ordered TiSe0.6S1.4 [Cm] | r2SCAN+rVV10 | density 3.85 g/cm³
Sc3Nb2Ni15 [R-3m] | PBE | density 7.94 g/cm³ | energy above competing phases -10 meV/atom | cohesive energy 5.28 eV/atom | states at Fermi level 0.09 per eV per atom
quaternary Heusler VMnCoAl [F-43m] | PBE | density 6.76 g/cm³ | energy above competing phases 51 meV/atom | cohesive energy 4.82 eV/atom | states at Fermi level 0.06 per eV per atom
MnNiGe [P4/nmm] | r2SCAN+rVV10 | density 7.83 g/cm³ | cohesive energy 4.45 eV/atom | states at Fermi level 0.27 per eV per atom
KAgY2Se4 [Imma] | r²SCAN | density 5.03 g/cm³ | cohesive energy 4.44 eV/atom
Na2CuBP2 [Ibam] | r2SCAN+rVV10 | density 3.26 g/cm³ | energy above competing phases 235 meV/atom | cohesive energy 3.53 eV/atom
Cs2CuAlF6 [Fm-3m] | r²SCAN | density 5.07 g/cm³ | energy above competing phases 125 meV/atom | cohesive energy 4.38 eV/atom
KAg2AsO4 [I-42m] | r²SCAN | density 5.35 g/cm³ | energy above competing phases -17 meV/atom | cohesive energy 3.75 eV/atom
MnFeF5 [C2] | r2SCAN+U | density 3.94 g/cm³ | energy above competing phases 31 meV/atom
CmTeCl [P4/nmm] | r2SCAN+rVV10 | density 8.63 g/cm³ | energy above competing phases -11 meV/atom | cohesive energy 4.70 eV/atom
Ti5S8 [P-3m1] | r²SCAN | density 3.46 g/cm³ | energy above competing phases 7 meV/atom | cohesive energy 5.22 eV/atom | states at Fermi level 0.56 per eV per atom
Mn3Ge [I4mm] | r²SCAN | density 7.16 g/cm³ | states at Fermi level 0.50 per eV per atom
PbBr2 [R-3m] | vdW-DF-cx | density 5.75 g/cm³ | energy above competing phases 31 meV/atom [experiment: PbBr2 (Pnma): density = 6.66 g/cm³]
ErPd2In [Fm-3m] | r²SCAN | density 10.92 g/cm³ | energy above competing phases -30 meV/atom | states at Fermi level 0.45 per eV per atom
Ta2VS6 [Cm] | r2SCAN+rVV10 | density 5.82 g/cm³ | energy above competing phases 17 meV/atom | cohesive energy 5.62 eV/atom
Sr2HgF6 [P-62m] | r²SCAN | density 6.51 g/cm³ | energy above competing phases 35 meV/atom | cohesive energy 4.37 eV/atom